Computed values

With PET-OMat-S (machine-learned potential), we obtain for In3Ga2Sb3As2 (Imm2, #44) (remark: without LO-TO splitting) a highest optical phonon frequency at Γ of 212 cm⁻¹.
Calculations on Zn2AsI (R3m) with WC (remark: doubtful: the gap is so narrow that the bands may be inverted) yield a reciprocal of the direction-averaged inverse hole effective mass of 0.114 m_e.
Calculations on vanadium platinum silicide (VPt2Si3) (Pmc21, #26) with DFT-PBEsol (remark: doubtful: it includes the strain energy of another functional's geometry) yield an E_form of -0.69 eV per atom.
Calculations on Na2NbSbO6 (R-3, #148) (R-3 order with 100% unlike pairs) with WC (remark: doubtful: it includes the strain energy of another functional's geometry) yield a relative energy vs. R3 ordering of 1.738 meV per atom.